First-principles data

compound & space group & case & method & remark & result \\
\hline
OH-terminated bixbyite In2O3(111) with a bridging OH density of 3.4 nm⁻² & - & C atom (in C3H9Si; bonded to 3 H and Si; one of 3 alike) of the adsorbed product of the step O-H* + SiMe3(NMe2) → O-SiMe3* + HNMe2, coverage 0.56 per nm² & PBEsol ΔSCF on r2SCAN+rVV10 geometries & its lab check passed, but had no case like this; the product may have lower forms & C 1s core ionization energy (relative to the vacuum level of the surface with no adsorbate, calibrated using one experimental peak) 288.48 eV \\
B at the Σ3 (111)[1-10] symmetric tilt grain boundary (coherent twin) in fcc Ir & - & interstitial, 1.3 solute atoms per nm² & r²SCAN & the solute's site lies off the boundary plane & minimum B-Ir distance 2.05 Å; q_Bader(B solute) 0.39 e; additional expansion perpendicular to the boundary plane vs. the clean boundary 0.06 Å \\
fcc rhodium (111) junction with a 4-atomic-plane rock-salt TiC(001) liner & - & listed from the bottom up, matched at 15:10:15 surface cells, strained by up to 1.4%, each crystal's close-packed rows turned from the last one's by 4° then 4°, the two leads twinned & RPBE & the same calculation in r2SCAN missed its lab check; an idealized interface & W_a of the upper Rh/TiC interface 2.32 J m-2 \\
gas-phase dissociative electron attachment e⁻ + SnH3(tBu) → SnH2(tBu) + H⁻ & - & - & CCSD(T)//ωB97X-D3(BJ) & not checked against measurements & minimum energy thermochemically required for the reaction at 0 K 2.49 eV \\
diamond cubic Si & Fd-3m, #227 & substitutional carbon paired with a chlorine interstitial defect, charge -1, Cs but nearly C3v symmetry, local vibrational mode: the 3rd highest of 3, mainly a stretch of Si-Cl & RPBE at r2SCAN's lattice & - & harmonic wavenumber for a supercell of 64 lattice sites with single-k-point sampling 527 1/cm \\
a Si dangling bond (backed by two Si and one O) with added H near the interface of SiO2 on Si(001) (model 3) & - & 0.8 Å into the Si from interface 2 & HISS & one site in one model; shallow levels aren't counted; a lower structure may be missing & charge state stable for all Fermi levels in the Si band gap 0.00 e \\
amorphous mixed oxide of indium, gallium and zinc in the atomic proportions 10:1:1 & - & O atom (bonded to 3 In and 1 Ga; 3.48 Å from the defect) at interstitial H (charge -1; as H on metal; nearest metals In at 1.8 Å, In at 2.7 Å, In at 2.7 Å, In at 3.1 Å and In at 3.1 Å) & HSE06 on r2SCAN geometries & such values missed their lab check; a learned potential made the glass; usually not the lowest form at this charge & ¹⁷O quadrupolar coupling constant C_Q 1.44 MHz \\
bare Pt(111) & - & MoO2Cl2 adsorbed on a full inhibitor layer of (dimethylamino)trimethylsilane (bound by SiMe3(NMe2) → SiC5H14N* + ½ H2; 1.8 per nm²), 1.67 nm² cell & transition-state theory on r2SCAN+rVV10 & not checked against measurements; with estimated vibrations & Arrhenius desorption activation energy of the intact molecule at 400 °C 0.50 eV; log10 of the attempt frequency for molecular desorption in s⁻¹ at 400 °C 16.4; decadic logarithm of the molecular desorption rate constant in s⁻¹ at 250 °C 11.6; decadic logarithm of the molecular desorption rate constant in s⁻¹ at 400 °C 12.7 \\
S-decorated O vacancy near the interface of amorphous HfO2 on amorphous In2O3 & - & 0.6 Å into the amorphous In2O3 from interface 1 & HSE06 & one site in one model & total spin magnetisation in charge state +1 1 Bohr magnetons; shortest bond length of the S atom, to In, charge state +1 2.498 Å; q_IAO(S), charge state +1 -0.15 e; maximum Hirshfeld spin moment on a single atom (S), charge state +1 0.54 Bohr magnetons \\
FSG (SiOF) with 7 at.% F (modeled as Si36F8O68) & - & reaction Si-F + H2 → Si-H + HF of one molecule with one Si-F bond, at one 1.59 Å bond picked for a low transition state, with the attacked Si bonded to F at 1.59, O at 1.61, O at 1.61 and O at 1.61 Å, and the leaving F to 1 Si & r2SCAN on r2SCAN+rVV10 geometries & not checked against measurements; the glass is a bond-switching model & energy of the pre-reaction complex relative to the gas-phase molecule and the bare glass -0.02 eV \\
interstitial carbon impurity at an asymmetric coincidence boundary (Σ33, 33.6°) with (-2 -13 5)/(-3 -3 2) planes in bcc molybdenum & - & site ranked 24 of 76 from the most stable by a learned potential, 0.72 solute atoms per nm² & RPBE & not checked against measurements & segregation energy relative to the most stable bulk Mo site (negative = bound) -1.38 eV \\
formerly bare TiN(100) after exchanging 1.4 N per nm² for F at 3 F per N & - & 0.71 nm² cell & RPBE//r2SCAN+rVV10 & - & E_vac − E_F 4.12 eV; work-function difference, modified minus unmodified surface 1.49 eV \\
gas-phase reaction BiH2I → BiH + HI & - & - & CCSD(T)//PBE0-D3(BJ) & not checked against measurements; spin-orbit coupling is treated only roughly & heat of reaction at 298 K (ΔH, negative if exothermic) 101.2 kJ mol⁻¹ \\
wurtzite GaN & - & nitrogen self-interstitial paired with a nitrogen self-interstitial, charge +2, Cs symmetry & PBEsol at r2SCAN's lattice & the defect has a further local mode, which wasn't calculated & d_min(N–N) at the defect 1.286 Å \\
amorphous mixed oxide of indium, gallium and zinc in the atomic proportions 1:2:1 & - & O atom (bonded to 2 Ga and 1 Zn; 3.02 Å from the defect) at an O vacancy holding one H (charge +1; as H on metal; the missing O was bonded to 3 Ga; nearest metals Ga at 1.7 Å, Ga at 2.7 Å, Zn at 3.2 Å, Ga at 3.3 Å and Zn at 3.5 Å) & r²SCAN & such values missed their lab check; a learned potential made the glass; the sign means little, as η is near 1 & ¹⁷O quadrupolar coupling constant C_Q -2.75 MHz; electric field gradient asymmetry parameter 0.93 \\
amorphous In-Ga-Zn oxide (In:Ga:Zn = 2:1:1) & - & In atom (bonded to 5 O; 2.51 Å from the defect) at interstitial H (charge -1; as a hydroxyl; nearest metals In at 2.5 Å, In at 2.7 Å, Zn at 2.8 Å, Zn at 2.8 Å and In at 2.9 Å) & LAK on r2SCAN geometries & such values missed their lab check, which had only other elements; a learned potential made the glass; the structure isn't a minimum in HSE06; metals trap two of the electrons, and in HSE06 such forms are almost never as stable as charge +1; includes a lasting rearrangement of the glass & quadrupole coupling constant C_Q of ¹¹⁵In -201 MHz \\
bare (110) face of tungsten & - & reaction Mo(NMe2)4 → Mo(NMe2)3* + NMe2* (Mo(NMe2)4 = tetrakis(dimethylamido)molybdenum) at a full inhibitor layer of (dimethylamino)trimethylsilane (bound by SiMe3(NMe2) → SiC5H14N* + ½ H2; 2.0 per nm²), 1.48 nm² cell & r2SCAN+rVV10 & the inhibitors move aside, over an unknown barrier & Bader charge on the reacting W atom in the transition state -0.05 e; Bader charge on the reacting Mo atom in the transition state 1.67 e; Bader charge on the reacting N atom in the transition state -1.16 e \\
Ti_Al at the Σ3 (112)[1-10] STGB in CsCl-type IrAl & - & one solute atom per 0.88 nm² & PBEsol & not checked against measurements & Rice-Wang ΔW_sep per solute, no solute migration to a better surface site after cleavage (< 0 embrittling) 0.41 eV \\
gas-phase reaction IrCp(cod) + H2 → IrH(cod) + CpH & - & cod: 1,5-cyclooctadiene & ωB97M(2)//PBE0-D3(BJ) & not checked against measurements & heat of reaction at 298 K (ΔH, negative if exothermic) 265.4 kJ mol⁻¹ \\
H_i in a-In-Ga-O (In:Ga = 1:2) & - & charge -1, as a hydroxyl whose O is bonded to Ga at 1.81 Å, Ga at 2.06 Å, with the next O 1.86 Å from H & r²SCAN & a learned potential made the glass; this method's wavenumbers just missed their lab check & calculated harmonic O-H stretch frequency 3401 1/cm; R_O-H 0.981 Å; QTAIM charge of H 0.63 e \\
Ru(0001) with 4.0 F/nm² on the terrace & - & etch step *RuO3 + *F → RuO3F(g) (the Ru is an adatom, and takes F from the terrace), 1.01 nm² cell & r2SCAN+rVV10 & not checked against measurements; a higher saddle may lie on the way; a lower path may exist; other bonds change too; the path was followed in a higher electronic state & E_a 0.52 eV; reverse barrier from the adsorbed products 0.25 eV \\
gas-phase reaction Si3H8 → SiH3SiSiH3 + H2 & - & - & optB88-vdW//PBE0-D3(BJ) & not checked against measurements & ΔH_rxn at 298 K 214.3 kJ mol⁻¹ \\
precursor complex in the gas-phase ligand metathesis of RuF5 with SiH2Cl2 giving RuHF4 and SiHCl2F & - & quartet & PBE0-D3(BJ)//ωB97X-D3(BJ) & not checked against measurements & H_rel (298 K, separated reactants as zero) -81.3 kJ mol⁻¹ \\
the gas-phase dissociative electron attachment e⁻ + HfF3Cl → HfF3⁻ + Cl & - & - & PBE0-D3(BJ)//ωB97X-D3(BJ) & not checked against measurements & minimum energy thermochemically required for the reaction at 0 K 4.11 eV \\